Calculated properties

compound; system; method; remark; result
methylated amorphous SiO2 (a model of SiOCH), with 2.8 Si-CH3 and 1.4 OH per nm²; "reaction O-H* + Ru(tmm)(CO)3 → O-Ru(CO)3(tmm·H)* (Ru(tmm)(CO)3 = tricarbonyl(trimethylenemethane)ruthenium) at a full inhibitor layer of butyl(dimethylamino)dimethylsilane (bound by SiMe2(nBu)(NMe2) + H* → SiC6H15* + C2H7N; 0.7 per nm²), 1.45 nm² cell, gas at 10 Pa"; transition-state theory on ωB97M-V//r2SCAN+rVV10; "not checked against measurements; a higher saddle may lie on the way; an unconfirmed saddle; one patch of a glass that a learned potential made; the slab may have a lower form; with estimated vibrations"; "Arrhenius activation energy referenced to the adsorbed state at 250 °C 1.77 eV; log10 of the first-order rate constant for reaction of the adsorbed species, in s⁻¹, at 250 °C -4.0; log10(k_rev/s⁻¹) at 250 °C 2.4; log10 of the forward turnover frequency in s⁻¹ at 250 °C, neglecting the reverse reaction -11.8"
hydroxylated monoclinic ZrO2(-111) facet bearing 4.5 bridging OH groups per square nanometer; "reaction O-H* + MoCl5 → O-MoCl4* + HCl at a full inhibitor layer of acetylacetone (enol) (bound by Hacac + OH* → C5H7O2* + H2O; 3.0 per nm²), lateral cell area 1.33 nm², under 10 Pa of gas"; transition-state theory on optB88-vdW//r2SCAN+rVV10; "not checked against measurements; an unconfirmed saddle; the adsorbed precursor is ionized, so this holds only at about one per cell; with estimated vibrations"; "Arrhenius activation energy referenced to the adsorbed state at 400 °C 2.06 eV; log10 of the first-order rate constant for reaction of the adsorbed species, in s⁻¹, at 400 °C -3.1"